DFT results

clean W(110), Si atom (bonded to 2 Cl, and to 4 W of the surface) of intact adsorbed SiH2Cl2, areal coverage of 0.88 per square nanometer by RPBE ΔSCF on r²SCAN+rVV10 geometries (remark: not checked against measurements; at best metastable, as a reacted form is lower) -> work-function-corrected Si 2p3/2 BE shift (adsorbate-free surface Φ added) relative to Si coordinated by 2 H and 2 Cl in gas-phase SiH$_{2}$Cl$_{2}$ -2.95 eV
bare anatase TiO2(101), Si atom (bonded to 3 H and N; one of 3 alike) of intact adsorbed trisilylamine, coverage 0.86 per nm² by r²SCAN ΔSCF on r²SCAN+rVV10 geometries (remark: not checked against measurements; at best metastable, as a reacted form is lower) -> Si 2p3/2 binding energy shift relative to Si bonded to 3 H and N in gas-phase SiH$_{3}$(NSi$_{2}$H$_{6}$) -0.32 eV, initial-state part of the Si 2p3/2 binding-energy shift relative to Si bonded to 3 H and N in gas-phase SiH$_{3}$(NSi$_{2}$H$_{6}$) 0.90 eV, final-state (screening) contribution to the Si 2p3/2 core-level shift relative to Si bonded to 3 H and N in gaseous SiH$_{3}$(NSi$_{2}$H$_{6}$) -1.22 eV
bare MgO(100), Si atom (bonded to 3 H and N, and to O of the surface) of intact adsorbed SiH3(NMe2), coverage 0.71 per nm² by r²SCAN ΔSCF on r²SCAN+rVV10 geometries (remark: not checked against measurements) -> core-level Si 2p3/2 binding-energy shift (relative to Si bonded to 3 H and N in gaseous SiH3(NMe2)) -1.36 eV, initial-state part of the Si 2p3/2 shift (relative to Si bonded to 3 H and N in gaseous SiH3(NMe2)) -0.01 eV, final-state (screening) part of the Si 2p3/2 shift (relative to Si bonded to 3 H and N in gaseous SiH3(NMe2)) -1.35 eV
bare Ge(100), with buckled dimers (p(2×2)), Si atom (bonded to H and 3 C) of intact adsorbed SiHMe3, coverage 0.78 per nm² by PBEsol ΔSCF on r²SCAN+rVV10 geometries (remark: not checked against measurements) -> core-level Si 2p3/2 binding-energy shift (relative to Si bonded to H and 3 C in gaseous SiHMe3) -0.52 eV
bare Pd(111), Si atom (in Cl2Si; bonded to 2 Cl, and to 3 Pd of the surface) of reacted SiH2Cl2 (split into Cl2Si (on Pd) and 2 × H (on Pd)), coverage 0.95 per nm² by PBEsol ΔSCF on r²SCAN+rVV10 geometries (remark: not checked against measurements; other products may be lower) -> work-function-corrected Si 2p3/2 BE shift (adsorbate-free surface Φ added) relative to Si coordinated by 2 H and 2 Cl in gas-phase SiH$_{2}$Cl$_{2}$ -2.70 eV
clean Co(0001), Si atom (in C3H9Si; bonded to 3 C, and to 3 Co of the surface) of the adsorbed product of the step SiHMe3 → SiMe3* + H*, areal coverage of 1.19 per square nanometer by PBEsol ΔSCF on r²SCAN+rVV10 geometries (remark: not checked against measurements; the product may have lower forms) -> core-level Si 2p3/2 binding-energy shift (relative to Si bonded to H and 3 C in gaseous SiHMe3, after adding the adsorbate-free surface's work function) -1.37 eV
TiN(111), with a full layer of O in the places of the next N, and H on one O in three, Si atom (in Cl5Si2; bonded to 2 Cl and Si, and to O of the surface) of the adsorbed product of the step O-H* + Si2Cl6 → O-Si(SiCl3)Cl2* + HCl (SiCl3 = trichlorosilyl), coverage 1.08 per nm² by RPBE ΔSCF on r²SCAN+rVV10 geometries (remark: not checked against measurements; an idealized termination; the product may have lower forms) -> work-function-corrected Si 2p3/2 BE shift (adsorbate-free surface Φ added) relative to Si bonded to 3 Cl and Si in gas-phase Si$_{2}$Cl$_{6}$ -2.81 eV
NH$_{2}$/H-terminated Si(100)-(2×1) (one of each per dimer, all NH$_{2}$ on the same side of the dimer row), Si atom (bonded to 2 H and 2 I, and to N of the surface) of intact adsorbed SiH2I2, areal coverage of 0.85 per square nanometer by HSE06 ΔSCF on r²SCAN+rVV10 geometries (remark: not checked against measurements; at best metastable, as a reacted form is lower) -> Si 2p3/2 core-level shift (CLS) referenced to Si with 2 H and 2 I neighbors in the free SiH$_{2}$I$_{2}$ molecule -2.47 eV
bare cubic TaN(100), distorted, Si atom (bonded to 2 H and 2 Cl, and to N of the surface) of intact adsorbed SiH2Cl2, coverage 0.65 per nm² by RPBE ΔSCF on r²SCAN+rVV10 geometries (remark: not checked against measurements; the thin slab distorts; the surface is metastable, as it has a lower form; the slab is probably too thin, so it may be 0.4 eV off; at best metastable, as a reacted form is lower) -> work-function-corrected Si 2p3/2 BE shift (adsorbate-free surface Φ added) relative to Si coordinated by 2 H and 2 Cl in gas-phase SiH$_{2}$Cl$_{2}$ -3.46 eV
clean Rh(111), Si atom (in Cl3Si; bonded to 3 Cl, and to 2 Rh of the surface) of the adsorbed product of the step SiCl4 → SiCl3* + Cl*, areal coverage of 1.01 per square nanometer by PBEsol ΔSCF on r²SCAN+rVV10 geometries (remark: not checked against measurements; the product may have lower forms) -> shift in Si 2p3/2 core ionisation energy (binding energy plus adsorbate-free surface work function) relative to silicon attached to 4 Cl in SiCl$_{4}$ gas -3.31 eV
monoclinic ZrO$_{2}$(-111) hydroxylated to 4.5 bridged OH groups/nm², Si atom (bonded to O and 3 C) of intact adsorbed SiMe3(OMe), areal coverage of 0.75 per square nanometer by PBEsol ΔSCF on r²SCAN+rVV10 geometries (remark: not checked against measurements; a bond of the surface opens) -> core-level Si 2p3/2 binding-energy shift (relative to Si bonded to O and 3 C in gaseous SiMe3(OMe)) -0.21 eV
gaseous silanol (SiH3(OH)), Si atom (bonded to 3 H and O), isolated molecular species by all-electron r²SCAN ΔSCF on r²SCAN+rVV10 geometries -> ΔBE(Si 2p3/2) vs. gas-phase SiH$_{4}$ (reference Si bonded to 4 H) 0.45 eV
clean β-Ga$_{2}$O$_{3}$(010) surface, Si atom (in Cl2HSi; bonded to H and 2 Cl, and to O of the surface) of reacted SiHCl3 (split into Cl2HSi (on Ga and O) and Cl (on Ga)), areal coverage of 0.73 per square nanometer by HSE06 ΔSCF on r²SCAN+rVV10 geometries (remark: not checked against measurements; the surface is metastable, as it has a lower form; other products may be lower) -> Si 2p3/2 core-level binding energy shift ΔE$_{B}$ referenced to Si coordinated by H and 3 Cl in the free SiHCl$_{3}$ molecule -0.37 eV
hydroxylated monoclinic HfO2(-111), with 2.3 terminal OH and 2.3 bridging OH per nm², Si atom (in C4H11O3Si; bonded to 3 O, and to 2 O of the surface) of the adsorbed product of the step O-Si(OEt)3* + H2O → O-Si(OH)(OEt)2* + EtOH (earlier: Si(OEt)4 binds at O-H and loses OEt as EtOH), coverage 0.76 per nm² by HSE06 ΔSCF on r²SCAN+rVV10 geometries (remark: not checked against measurements; the product may have lower forms) -> core-level Si 2p3/2 binding-energy shift (relative to Si bonded to 4 O in gaseous Si(OEt)4) -0.25 eV
β-Si3N4(0001) with 6.0 NH2 and 6.0 NH per nm², Si atom (in H8NSi3; bonded to 3 H and N; one of 2 alike) of the adsorbed product of the step N-H* + SiH3(NSi2H6) → N-SiH2(NSi2H6)* + H2, coverage 0.67 per nm² by r²SCAN ΔSCF on r²SCAN+rVV10 geometries (remark: not checked against measurements; the product may have lower forms) -> Si 2p3/2 binding energy shift relative to Si bonded to 3 H and N in gas-phase SiH$_{3}$(NSi$_{2}$H$_{6}$) -1.47 eV, initial-state part of the Si 2p3/2 binding-energy shift relative to Si bonded to 3 H and N in gas-phase SiH$_{3}$(NSi$_{2}$H$_{6}$) -0.56 eV, final-state (screening) contribution to the Si 2p3/2 core-level shift relative to Si bonded to 3 H and N in gaseous SiH$_{3}$(NSi$_{2}$H$_{6}$) -0.91 eV
bare AlN(10-10), Si atom (in C2H8NSi; bonded to 2 H and N, and to N of the surface) of reacted SiH3(NMe2) (split into C2H8NSi (on Al and N) and H (on Al)), coverage 1.08 per nm² by PBEsol ΔSCF on r²SCAN+rVV10 geometries (remark: not checked against measurements; other products may be lower) -> core-level Si 2p3/2 binding-energy shift (relative to Si bonded to 3 H and N in gaseous SiH3(NMe2)) -0.38 eV
amorphous SiO$_{2}$ surface with F at an areal density of 4.1 atoms/nm², Si atom (bonded to 3 O and C) of intact adsorbed (3-aminopropyl)triethoxysilane, areal coverage of 0.69 per square nanometer by r²SCAN ΔSCF on r²SCAN+rVV10 geometries (remark: not checked against measurements; one small patch, and a learned potential made the glass; the surface is metastable, as it has a lower form) -> core-level Si 2p3/2 binding-energy shift (relative to Si bonded to 3 O and C in gaseous APTES) 0.72 eV, initial-state part of the Si 2p3/2 shift (relative to Si bonded to 3 O and C in gaseous APTES) 1.34 eV, final-state (screening) part of the Si 2p3/2 shift (relative to Si bonded to 3 O and C in gaseous APTES) -0.62 eV
chlorinated α-Al2O3(0001), with 5.1 terminal Cl and 5.1 bridging OH per nm², Si atom (in C4H13N2Si; bonded to H and 2 N, and to O of the surface) of the adsorbed product of the step O-H* + SiH(NMe2)3 → O-SiH(NMe2)2* + HNMe2, coverage 0.73 per nm² by HSE06 ΔSCF on r²SCAN+rVV10 geometries (remark: not checked against measurements; the product may have lower forms) -> core-level Si 2p3/2 binding-energy shift relative to Si bonded to H and 3 N in gaseous SiH(NMe2)3 2.57 eV
clean Cu(111), Si atom (bonded to 3 O and C) of intact adsorbed SiMe(OMe)3, areal coverage of 1.14 per square nanometer by PBEsol ΔSCF on r²SCAN+rVV10 geometries (remark: not checked against measurements; the hole is probably overscreened in this small cell) -> core-level Si 2p3/2 binding-energy shift (relative to Si bonded to 3 O and C in gaseous SiMe(OMe)3, after adding the adsorbate-free surface's work function) 0.18 eV
hydroxylated hexagonal La2O3(0001), with 10.0 OH per nm², Si atom (in SiH3; bonded to 3 H, and to O of the surface) of the adsorbed product of the step O-H* + SiH3(NiPr2) → O-SiH3* + HNiPr2, coverage 0.83 per nm² by HSE06 ΔSCF on r²SCAN+rVV10 geometries (remark: not checked against measurements; one of several forms of this termination; the surface is metastable, as it has a lower form; the product may have lower forms; a little less sure, as it converged slowly) -> Si 2p3/2 binding energy shift relative to Si bonded to 3 H and N in gas-phase SiH$_{3}$(NiPr$_{2}$) -1.26 eV
bare, unpassivated (001) surface of the C54 polymorph of TiSi$_{2}$, Si atom (in Br2Si; bonded to 2 Br, and to 2 Si and 2 Ti of the surface) of reacted SiBr4 (split into Br2Si (on Si and Ti) and 2 × Br (on Ti)), areal coverage of 0.64 per square nanometer by PBEsol ΔSCF on r²SCAN+rVV10 geometries (remark: not checked against measurements; the thin slab distorts; the surface is metastable, as it has a lower form; other products may be lower) -> shift in Si 2p3/2 core ionisation energy (binding energy plus adsorbate-free surface work function) relative to silicon attached to 4 Br in SiBr$_{4}$ gas -5.41 eV
Ir(111), with a quarter layer of O in fcc hollows (2×2), Si atom (bonded to 3 H, and to Ir of the surface) of intact adsorbed SiH3, coverage 0.98 per nm² by r²SCAN ΔSCF on r²SCAN+rVV10 geometries (remark: not checked against measurements; at best metastable, as a reacted form is lower) -> shift in Si 2p3/2 core ionisation energy (binding energy plus adsorbate-free surface work function) relative to silicon attached to 4 H in SiH$_{4}$ gas -2.76 eV, initial-state Si 2p3/2 binding energy shift (vs. Si bound to 4 H in gaseous SiH$_{4}$, work function of the adsorbate-free surface added) 0.37 eV, final-state (FS) term of the Si 2p3/2 CLS (ref. Si bound to 4 H in SiH$_{4}$ gas, adsorbate-free surface WF added) -3.13 eV
Mo(110)-(2×1) with 0.5 ML of O in threefold hollow sites, Si atom (in C8H21N2Si; bonded to H and 2 N, and to O of the surface) of reacted SiH2(NEt2)2 (split into C8H21N2Si (on O) and H (on Mo)), areal coverage of 0.55 per square nanometer by PBEsol ΔSCF on r²SCAN+rVV10 geometries (remark: not checked against measurements; other products may be lower) -> core-level Si 2p3/2 binding-energy shift (relative to Si bonded to 2 H and 2 N in gaseous SiH2(NEt2)2, after adding the adsorbate-free surface's work function) 0.22 eV